First-principles data

Formula & Symmetry & Theory & net magnetic moment μ [Bohr magnetons per atom] \\
\hline
Bi2In2Se5 & P3m1 & r2SCAN+rVV10 & 0.00 \\
tetragonal Fe47CuGe16 & I4/mmm & r2SCAN & 1.92 \\
monoclinic RbSH (rubidium bisulfide) & P2_1/m & r2SCAN+rVV10 & 0.00 \\
rhombohedral La6WO12 & R-3 & HSEsol & 0.00 \\